First-principles data

1. niobium monoarsenide [I41md], freestanding (001) thin film (t = 1.77 nm), 12-atomic-layer slab with different top and bottom surfaces, top terminated by Nb, at 300 K, in-plane transport along the better-conducting <100> direction, site-projected within atomic spheres: r2SCAN (remark: magnetic here, unlike the bulk, perhaps spuriously) layer-resolved ballistic conductance fraction (layer 1 from the top, Nb plane) 23.8 %, layer-resolved ballistic conductance fraction (layer 2 from the top, As plane) 1.8 %, layer-resolved ballistic conductance fraction (layer 3 from the top, Nb plane) 12.7 %, layer-resolved ballistic conductance fraction (layer 4 from the top, As plane) 1.5 %, layer-resolved ballistic conductance fraction (layer 5 from the top, Nb plane) 10.3 %, layer-resolved ballistic conductance fraction (layer 6 from the top, As plane) 2.0 %
2. cobalt disilicide [Fm-3m], freestanding (111) thin film (t = 3.07 nm), atomic layers: 30, termination: Si on Co (both surfaces), as-cut outer layer spacing: 0.77 Å, adsorbate: H (ordered, top surface, 8.2 atoms/nm²), temperature: 300 K, current direction: [10-1], projection: atomic spheres: r2SCAN layer-resolved ballistic conductance fraction (layer 6 from the top, Si plane) 1.0 %, layer-resolved ballistic conductance fraction (layer 7 from the top, Si plane) 0.9 %, layer-resolved ballistic conductance fraction (layer 8 from the top, Co plane) 7.5 %, layer-resolved ballistic conductance fraction (layer 9 from the top, Si plane) 1.1 %, layer-resolved ballistic conductance fraction (layer 10 from the top, Si plane) 1.1 %, layer-resolved ballistic conductance fraction (layer 11 from the top, Co plane) 8.2 %